First-principles data

With PBEsol, we obtain for Ag substituting for Pd (next to 3 Ga, 4 Pd, 3 Sc and 1 Zr) in ScZrPd4Ga2 in P-6m2 (1 in 16) a density of states within about 0.4 eV of the Fermi level of 0.556 states/eV per atom.
With rVV10, we obtain for TaWS3Se in P1 a density of states within about 0.4 eV of the Fermi level of 0.488 states/eV per atom.
Calculations on Hf substituting for Zr in YZr2Pt9 in P4/mmm (1 in 4) with r2SCAN+SOC yield a density of states within about 0.4 eV of the Fermi level of 0.365 states/eV per atom.
Calculations on Bi substituting for Si (next to 2 C) in SnSi4C2Ge3 in Cm (1 in 12) with optB88-vdW yield a density of states within about 0.4 eV of the Fermi level of 0.168 states/eV per atom.
With LDA, we obtain for cubic Cr15Ge in #221 a density of states within about 0.4 eV of the Fermi level of 0.758 states/eV per atom and a largest spin moment on one atom of 0.000 μB.
Calculations on L12-ordered Fe3Pt with PBEsol yield a density of states within about 0.4 eV of the Fermi level of 1.261 states/eV per atom, a spin polarisation near the Fermi level of -24.19 % and a largest spin moment on one atom of 2.617 μB. In the lab, it shows an ordered moment of 2.7 μB (ordered fcc, for Fe).
Calculations on hexagonal In2Pt3 in #194 with vdW-DF2 (remark: doubtful) yield a density of states within about 0.4 eV of the Fermi level of 0.220 states/eV per atom.
Calculations on cubic OPbYb3 in #221 with WC (remark: doubtful: the average over energy may be far from the value at the Fermi level itself, and can even change the other way) yield a density of states within about 0.4 eV of the Fermi level of 7.745 states/eV per atom.
With r2SCAN, we obtain for Pb substituting for Al in Pt3Al in I4/mcm (1 in 8) a density of states within about 0.4 eV of the Fermi level of 0.507 states/eV per atom.
Calculations on tetragonal LaScZn2 in #123 with HSE06 yield a density of states within about 0.4 eV of the Fermi level of 0.726 states/eV per atom.
Calculations on monoclinic Sn4Ti7 in #12 with SOGGA yield a density of states within about 0.4 eV of the Fermi level of 1.056 states/eV per atom.
Calculations on P substituting for N in Zr6In2N in Fm-3m (1 in 4) with r2SCAN yield a density of states within about 0.4 eV of the Fermi level of 0.902 states/eV per atom.
Calculations on Sr2Rh2Ga3 in C2/m with GAM yield a density of states within about 0.4 eV of the Fermi level of 0.480 states/eV per atom.
Calculations on tetragonal AlFeRu2 in #123 with PBEsol yield a density of states within about 0.4 eV of the Fermi level of 0.710 states/eV per atom, a spin polarisation near the Fermi level of -1.19 % and a largest spin moment on one atom of 2.514 μB.
Calculations on a neutral vacancy on the palladium sublattice (V_Pd) in rhombohedral CaCuGaPd in #160 (periodic cell with 32 atoms) with HSE06 yield a density of states within about 0.4 eV of the Fermi level of 0.375 states/eV per atom.
Calculations on Zn substituting for In in D019 Ti3In in P63/mmc (1 in 6) with PBEsol yield a density of states within about 0.4 eV of the Fermi level of 1.268 states/eV per atom.
With BEEF-vdW, we obtain for trigonal CoCuIrRh in #156 a density of states within about 0.4 eV of the Fermi level of 0.965 states/eV per atom, a spin polarisation near the Fermi level of 0.66 % and a largest spin moment on one atom of 1.876 μB.
With HSE06, we obtain for tin substituting for gallium (Sn_Ga) in tetragonal AlGaRu4Sc2 in #123 (1 in every 4 substituted) a density of states within about 0.4 eV of the Fermi level of 0.722 states/eV per atom.
Calculations on hydrogen substituting for nitrogen (H_N) (next to 2 W and 3 Zr) in hexagonal N2WZr in #187 (1 in every 16 substituted) with SG4 yield a density of states within about 0.4 eV of the Fermi level of 0.367 states/eV per atom.
With rSCAN, we obtain for hexagonal Mg3Zr in #194 a density of states within about 0.4 eV of the Fermi level of 0.599 states/eV per atom.
With HSE06, we obtain for Pt substituting for Rh in U2Rh2In in P4/mbm (25% Pt) a density of states within about 0.4 eV of the Fermi level of 0.601 states/eV per atom, a spin polarisation near the Fermi level of 15.84 %, a net spin moment of the cell of 9.026 μB and a largest spin moment on one atom of 2.034 μB.
With HSEsol, we obtain for cubic AgCaCu4 in #216 a density of states within about 0.4 eV of the Fermi level of 0.323 states/eV per atom.
With r2SCAN+SOC, we obtain for gold substituting for molybdenum (Au_Mo) in trigonal molybdenum hemicarbide in #162 (16.7% Au doping) a density of states within about 0.4 eV of the Fermi level of 0.492 states/eV per atom.
With MGGAC, we obtain for Ag4Ga4TeSSe6 in P1 a density of states within about 0.4 eV of the Fermi level of 0.124 states/eV per atom.